zinc-blende InP [F-43m], As on In's site, charge +1, 1 unpaired electron, no free-carrier scattering, 1e20 defects/cm³ by PBEsol (partly with r²SCAN force constants) + T-matrix and Boltzmann transport (remark: the same calculation in r2SCAN missed its lab check on dopants that give free carriers; the defect's scattering is probably a little low; leaves out scattering by the defect's spin or reorientation; from a small supercell, whose images affect the defect strongly) -> loss of lattice thermal conductivity (LTC) at 300 K 63 %, extra thermal resistivity at T = 300 K 33 m K/kW
monoclinic Ga2O3, substitutional Rh impurity at the Ga site, octahedral Ga site, neutral charge state, defect concentration 1 × 10²⁰ cm⁻³, directionally averaged by r²SCAN + T-matrix and Boltzmann transport (remark: this method missed its lab check; probably a little high, from the phonon mesh) -> loss of lattice thermal conductivity (LTC) at 300 K 3.5 %, extra thermal resistivity at T = 300 K 2.0 m K/kW